First-principles data

SiO2 in I41/amd, +4.5% biaxial strain in the (100) plane by BKS (force field) → energy relative to the unstrained structure 57.78 meV/atom, direction-averaged in-plane stress σip (positive for tension) 22.41 GPa
TiAl2 in Cmmm, +0.75% uniaxial strain along [001] by PET-OMat-S (machine-learned potential) → energy relative to the unstrained structure 0.400 meV/atom, uniaxial tensile stress (negative in compression) 1.063 GPa
B-Ta2O5, +0.75% (010) biaxial strain by PET-MAD-S 1.6 (machine-learned potential) → energy relative to the unstrained structure 1.087 meV/atom, direction-averaged in-plane stress σip (positive for tension) 1.914 GPa
WMoS4, two-dimensional crystal, +1% equibiaxial in-plane strain by LDA → energy relative to the unstrained structure 2.857 meV/atom, average in-plane stress σ2D (+ tensile, − compressive) 1.792 N/m
HfZrMo4N6 in R3, rhombohedral, -1.6% (0001) biaxial strain by PET-OMat-S (machine-learned potential) → energy relative to the unstrained structure 8.075 meV/atom, direction-averaged in-plane stress σip (positive for tension) -7.870 GPa
Nb2AsP in Imm2, orthorhombic, +1% (100) biaxial strain by MACE-MPA-0 (machine-learned potential) → energy relative to the unstrained structure 3.386 meV/atom, direction-averaged in-plane stress σip (positive for tension) 3.208 GPa
NaLiNb2O6 in R3, rhombohedral, +0.5% (10-10) biaxial strain by GGA-PBE → energy relative to the unstrained structure 0.216 meV/atom, direction-averaged in-plane stress σip (positive for tension) 0.879 GPa
Zn5S3Te2 in C2, monoclinic, uniaxially strained by +1% along [010] by Stillinger-Weber (force field) → energy relative to the unstrained structure 0.531 meV/atom, uniaxial tensile stress (negative in compression) 0.728 GPa
InGaAlAs3 in P3m1, -3% biaxial strain in the (0001) plane by GGA-PBE → energy relative to the unstrained structure 20.55 meV/atom, direction-averaged in-plane stress σip (positive for tension) -4.401 GPa
PbSe, two-dimensional crystal, -1% equibiaxial in-plane strain by MACE-MPA-0 (machine-learned potential) → energy relative to the unstrained structure 2.220 meV/atom, average in-plane stress σ2D (+ tensile, − compressive) -0.754 N/m
Te in Pm-3m, cubic, -3.6% (001) biaxial strain by LDA (remark: doubtful: it includes the strain energy of another functional's geometry) → energy relative to the unstrained structure 13.65 meV/atom
SnSiO4 in Cmmm, +3.6% shear strain between [100] and [001] by CHGNet 0.3.0 (machine-learned potential) → energy relative to the unstrained structure 5.456 meV/atom, τ 4.982 GPa
rhombohedral BaTiO3 in R3m, rhombohedral, [0001]–[11-20] shear strain: +1.5% by GGA-PBE → energy relative to the unstrained structure 0.322 meV/atom, τ 0.502 GPa
CaF2 in Fm-3m, -0.75% uniaxial strain along [110] by r²SCAN → energy relative to the unstrained structure 0.336 meV/atom, uniaxial tensile stress (negative in compression) -0.789 GPa
In7AlAs8 in Pmm2, +4.5% biaxial strain in the (001) plane, other dimensions held by r²SCAN → energy relative to the unstrained structure 40.88 meV/atom, direction-averaged in-plane stress σip (positive for tension) 4.758 GPa
CoCuSi4 in R-3m, +4.5% biaxial strain in the (0001) plane by PET-MAD-S 1.6 (machine-learned potential) → energy relative to the unstrained structure 38.74 meV/atom, direction-averaged in-plane stress σip (positive for tension) 10.61 GPa